First-principles data

Zn3CdMg2O6 (Pm, monoclinic), point defect Cd_i^0, 24-atom cell by DFT (r2SCAN) -> largest shift of a host atom 2.013 Å
GaB4As5 (Imm2, orthorhombic) by DFT (r2SCAN) -> volume 15.3 Å³/atom